| crystal | symmetry | system | functional | remark | classical capture barrier from the configuration-coordinate curves (hole capture at charge +1) [eV] | Marcus capture barrier (hole capture at charge +1) [eV] |
|---|---|---|---|---|---|---|
| monoclinic HfO₂ | P2₁/c, no. 14 | Sr_Hf-Hᵢ complex, N↑ − N↓ equivalent to 1 μB at q = +2 and 0 μB at q = +1, higher-lying local minimum at q = +1 | DD-r2SCAN | the host also self-traps holes; from an extrapolated curve; such barriers missed their lab check, and real ones can be far lower | 0.04 | 0.04 |